Calculated properties

At the rev-vdW-DF2 level, the reaction Cu(hfac)2* → Cu(CF3C(O)CC(CF3)O)(hfac)* + H* on Al-terminated θ-CuAl2(001) precovered with 2.7 C2H5 per nm² (1.83 nm² cell, hfac: hexafluoroacetylacetonate) (remark: this method missed its lab check on clean surfaces' barriers; the surface itself rearranges; it may split as it lands; a lower path, on which other bonds change too, may exist; further bonds break past the saddle) shows a forward activation barrier from the adsorbed reactant of 2.82 eV.
According to RPBE//rev-vdW-DF2, the elementary step Al(N(CH3)2)F* → N(CH3)2* + AlF* on NiAl(100) (Al termination) has a forward activation barrier from the adsorbed reactant of 0.78 eV.
At the RPBE//rev-vdW-DF2 level, the surface reaction cyclo[C(O)CHCH2CHCHCHCHCH](ads) → cyclo[CCHCH2CHCHCHCHCH](ads) + O(ads) on Rh(100) shows a forward activation barrier from the adsorbed reactant of 1.38 eV.
At the rev-vdW-DF2 level, the reaction RuOF4* → RuF4* + O* on Ru(0001) precovered with 9.8 O per nm² (1.02 nm² cell) (remark: this method missed its lab check on clean surfaces' barriers; the layer rearranges into a higher form than its reference, and a lower one may exist) shows a forward activation barrier from the adsorbed reactant of 0.45 eV.
According to rev-vdW-DF2, the reaction Mo(C6H6)* → Mo* + C6H6* on Mo(321) precovered with 16.2 O per nm² (1.11 nm² cell) (remark: this method missed its lab check on clean surfaces' barriers; an adsorbed state may be short-lived; the surface itself rearranges; the layer rearranges into a higher form than its reference, and a lower one may exist; a lower path may have been missed; only an estimate, as no saddle converged; the top lies below the separated reactants or products) has a forward activation barrier from the adsorbed reactant of 1.80 eV.
At the rev-vdW-DF2 level, the reaction Ni(CH2CHCH2)(Cp)* → Ni(CH2CHCH)(Cp)* + H* on Si-terminated NiSi2(111) precovered with 5.2 I per nm² (periodic surface cell of 1.15 square nanometres) (remark: this method missed its lab check on clean surfaces' barriers; the barrier may be too high, as the path starts above the reactants' lowest state; the barrier may be too low, as DFT didn't follow the whole path) shows a forward activation barrier from the adsorbed reactant of 0.87 eV.
At the r2SCAN+rVV10//rev-vdW-DF2 level, Co(CH2CHCH2)(a) → Co(a) + CH2CHCH2(a) on the (110) face of CoSi2 exposing both Co and Si (remark: the same calculation in rev-vdW-DF2 missed its lab check) shows a forward activation barrier from the adsorbed reactant of 0.49 eV.
At the rev-vdW-DF2 level, SiH2I2* → SiHI2* + H* on Co/Si-terminated CoSi(100) with 1.3 iPr-amd per nm² (1.56 nm² cell, iPr-amd: N,N'-diisopropylacetamidinate) (remark: this method missed its lab check on clean surfaces' barriers) shows a forward activation barrier from the adsorbed reactant of 0.20 eV and a TS energy vs. gas-phase reactant of -1.90 eV.
At the rev-vdW-DF2 level, the reaction Ni(CO)4* → Ni(CO)3* + CO* on Ni/Si-terminated NiSi(111) precovered with 4.3 I per nm² (1.16 nm² cell) (remark: this method missed its lab check on clean surfaces' barriers) shows a forward activation barrier from the adsorbed reactant of 0.50 eV and a TS energy vs. gas-phase reactant of 0.13 eV.
According to r2SCAN+rVV10//rev-vdW-DF2, the reaction AlH(CH3)2* → AlH(CH3)* + CH3* on Al-terminated RuAl(100) precovered with 1.9 chd per nm² (1.61 nm² cell, chd: 1,3-cyclohexadiene) (remark: the same calculation in rev-vdW-DF2 missed its lab check on clean surfaces' barriers) has a forward activation barrier from the adsorbed reactant of 1.19 eV, an activation energy of the reverse reaction from the separately adsorbed products of 0.52 eV and a TS energy vs. gas-phase reactant of -1.14 eV.
According to RPBE//rev-vdW-DF2, the reaction Hf(N(CH3)2)3(Cp)* → Hf(N(CH3)2)2(Cp)* + N(CH3)2* on Hf/N-terminated HfN(100) (remark: only an estimate, as no saddle converged; the reactant is unbound in this method, so this means little) has a forward activation barrier from the adsorbed reactant of 0.01 eV.
According to rev-vdW-DF2, the dissociation of adsorbed SiH4 into adsorbed SiH3 and adsorbed H on the Si-terminated (011) surface of PtSi (b < a < c setting) precovered with 15.8 Si per nm² (periodic surface cell of 1.58 square nanometres) (remark: this method missed its lab check on clean surfaces' barriers; the search may have missed a lower arrangement of the layer) has a forward activation barrier from the adsorbed reactant of 0.56 eV, a TS energy vs. gas-phase reactant of 0.30 eV and a TS energy shift, covered minus clean surface, gas-referenced of 0.12 eV.
According to r2SCAN+rVV10//rev-vdW-DF2, the reaction Ir(EtCp)(chd)* → Ir(chd)* + (EtCp)* on Ir(211) (chd: 1,3-cyclohexadiene) (remark: the same calculation in rev-vdW-DF2 missed its lab check; an adsorbate's ring lies on the surface, and has nearly left its metal) has a forward activation barrier from the adsorbed reactant of 0.11 eV.
According to RPBE//rev-vdW-DF2, the reaction Ti(CH3CH(CH3)O)4* → Ti(CH3CH(CH3)O)3(CH3C(CH3)O)* + H* on Si-terminated C54-TiSi2(111) precovered with 13.2 H per nm² (periodic surface cell of 1.82 square nanometres) (remark: the surface itself rearranges; the layer has a lower arrangement that the search missed; the layer rearranges into a higher form than its reference, and a lower one may exist; the search may have missed a lower arrangement of the layer; may include a further rebuilding of the surface; the reactant is unbound in this method, so this means little) has a forward activation barrier from the adsorbed reactant of 1.98 eV.
At the r2SCAN+rVV10//rev-vdW-DF2 level, SiH3SiH2* → SiH3* + SiH2* on Si/Ti-terminated Ti5Si3(0001) (remark: the same calculation in rev-vdW-DF2 missed its lab check; run without spin, with rev-vdW-DF2's change with spin added; the program warned about an electronic state; an earlier saddle may be higher) shows a forward activation barrier from the adsorbed reactant of 0.65 eV.
According to rev-vdW-DF2, scission of surface-bound Zn(C2H5)2 into surface-bound Zn(C2H5) and C2H5 on W(110) (remark: this method missed its lab check; it probably has a faster way to split) has a forward activation barrier from the adsorbed reactant of 0.02 eV and a TS energy vs. gas-phase reactant of -1.80 eV.